{"compound": "2H-aluminum nitride", "system": "Li(Al)-Ge(Al) pair, charge 0, spin 1/2, about Cs symmetry, nucleus: Al with 4 N at 1.87 to 1.90 Å, 1.89 Å from the atom with the most spin", "method": "hybrid DFT (HSE06)", "remark": "the isotropic part lacks core polarization", "²⁷Al principal hyperfine constant A_ii (smallest in magnitude) [MHz]": -25.2, "principal ²⁷Al hyperfine coupling of second-largest magnitude [MHz]": -28.0, "largest-magnitude principal component of A(²⁷Al) [MHz]": -28.9}
{"compound": "Si–H bond cleavage in SiH2(OH)-H by F⁻ in aqueous solution", "system": "associative pathway, 3 additional explicit waters, etchant concentration 1 mol/L", "method": "LC-ωPBE-D3(BJ)/SMD//B3LYP-D4", "remark": "this method missed its lab check", "Gibbs free energy barrier at 25 °C (largest rise from the reactants or any preceding minimum) [kJ/mol]": 98.1, "log10 of the Eyring rate constant per bond (s⁻¹) at 25 °C and 1 M etchant": -4.4}
{"compound": "niobium disilicide (NbSi2)", "space_group": "P6222", "system": "rhenium diffusion by exchange with a vacancy, occupying the Nb lattice site, associated with a missing Nb atom", "method": "DFT (r2SCAN)", "remark": "this method missed its lab check", "diffusion activation energy at constant vacancy concentration [eV]": 4.95}
{"compound": "amorphous indium gallium oxide with an atomic In:Ga ratio of 2:1", "system": "O atom (bonded to 4 In; 3.40 Å from the defect) at an O vacancy holding one H (charge +1; as H on metal; the missing O was bonded to 4 In; nearest metals In at 2.0 Å, In at 2.3 Å, In at 2.4 Å, In at 2.5 Å and In at 3.3 Å)", "method": "DFT (r2SCAN)", "remark": "such values missed their lab check; a learned potential made the glass; includes a lasting rearrangement of the glass", "¹⁷O quadrupolar coupling constant C_Q [MHz]": 1.82, "η (EFG)": 0.49}